[DFT-LDA] W2MoSiC4 (11-20) surface (space group #156), 6.2 Å slab (remark: doubtful: the cells may differ in a second way, such as a distortion that only some of them made, so their differences needn't come from the stated change): work function φ = 4.93 eV
[r2SCAN meta-GGA] Mg6RhPt intermetallic (space group #12), neutral Pt antisite on the Mg site (4-fold site), 32-atom host supercell, chemical potentials taken from the elemental phases (remark: doubtful: it includes the strain energy of another functional's geometry): formation energy = -0.55 eV